{"compound": "ScCu3Ga2", "space_group": "P63/mmc", "system": "neutral Ga interstitial, 36-atom cell", "method": "hybrid DFT (HSE06)", "density of states within about 0.4 eV of the Fermi energy [states/eV per atom]": 0.257}
{"compound": "BaLa2Zn3", "space_group": "P4/mmm", "method": "DFT (PBEsol)", "density of states within about 0.4 eV of the Fermi energy [states/eV per atom]": 0.893}
{"compound": "N3Ta2W", "space_group": "P3", "system": "Hf on the W site, 1/6 substitution", "method": "DFT (PBEsol)", "density of states within about 0.4 eV of the Fermi energy [states/eV per atom]": 0.325}
{"compound": "Ga4Pt13Y6", "space_group": "Im-3m", "system": "Ag on the Pt site (6-fold site), 1/26 substitution", "method": "DFT (r2SCAN)", "density of states within about 0.4 eV of the Fermi energy [states/eV per atom]": 0.391}
{"compound": "HfMoSi4", "space_group": "P4/mmm", "method": "DFT (r2SCAN)", "density of states within about 0.4 eV of the Fermi energy [states/eV per atom]": 0.252}
{"compound": "Pt6TiY", "space_group": "P4/mmm", "system": "neutral missing Pt atom (next to 8 Pt, 2 Ti and 2 Y), 32-site supercell", "method": "MS-B86bl", "density of states within about 0.4 eV of the Fermi energy [states/eV per atom]": 0.460}
{"compound": "Ge5La8Rh", "space_group": "I-4", "method": "r2SCAN+SOC", "density of states within about 0.4 eV of the Fermi energy [states/eV per atom]": 0.485}
{"compound": "Fe3MnN4", "space_group": "I-42m", "method": "DFT (r2SCAN)", "density of states within about 0.4 eV of the Fermi energy [states/eV per atom]": 0.714}
{"compound": "CoSiTa4", "space_group": "P4/mcc", "system": "neutral missing Si atom, 24-site supercell", "method": "r2SCAN-L", "density of states within about 0.4 eV of the Fermi energy [states/eV per atom]": 0.847}
{"compound": "Co2AlSi2", "space_group": "P-3m1", "system": "Ru substituting for Co, 1 in 12", "method": "hybrid DFT (HSE06)", "density of states within about 0.4 eV of the Fermi energy [states/eV per atom]": 0.254}
{"compound": "As4Cu4Sr3", "space_group": "P-3m1", "system": "neutral missing Cu atom (3-fold site), 33-site supercell", "method": "SOGGA", "density of states within about 0.4 eV of the Fermi energy [states/eV per atom]": 0.426}
{"compound": "CsCl-type RuSi", "space_group": "Pm-3m", "system": "Hf substituting for Ru, 1 in 16", "method": "DFT (PBEsol)", "density of states within about 0.4 eV of the Fermi energy [states/eV per atom]": 0.345}
{"compound": "AlNTi2", "space_group": "R3m", "method": "HSE12s", "density of states within about 0.4 eV of the Fermi energy [states/eV per atom]": 0.348}
{"compound": "Nb2Ta9", "space_group": "C2/m", "method": "hybrid DFT (HSE06)", "density of states within about 0.4 eV of the Fermi energy [states/eV per atom]": 1.090}
{"compound": "La4Cu2O", "space_group": "I4/mmm", "method": "DFT (r2SCAN)", "density of states within about 0.4 eV of the Fermi energy [states/eV per atom]": 0.782}
{"compound": "Ba5SnGe2", "space_group": "Fmmm", "method": "hybrid DFT (HSE06)", "density of states within about 0.4 eV of the Fermi energy [states/eV per atom]": 0.279}